electron-impact ion-pair formation from gas-phase Cu(O₂CH) giving Cu⁺ + O₂CH⁻; B2GP-PLYP-D3(BJ)//ωB97X-D3(BJ) (remark: not checked against measurements); thermochemical threshold energy at 0 K 7.92 eV
dissociative electron attachment to gas-phase SiH(SiH₃)₂ yielding Si(SiH₃)₂⁻ + H; B2GP-PLYP-D3(BJ)//ωB97X-D3(BJ) (remark: not checked against measurements); thermochemical threshold energy at 0 K 1.08 eV
dissociative electron attachment to gas-phase ZrH₂Cl₂ yielding ZrHCl₂⁻ + H; B2GP-PLYP-D3(BJ)//ωB97X-D3(BJ) (remark: not checked against measurements; a ground state's spin is unsure); thermochemical threshold energy at 0 K 1.70 eV
the gas-phase dissociative ionization e⁻ + HfS2 → HfS⁺ + S + 2 e⁻; B2GP-PLYP-D3(BJ)//ωB97X-D3(BJ) (remark: not checked against measurements); thermochemical threshold energy at 0 K 12.10 eV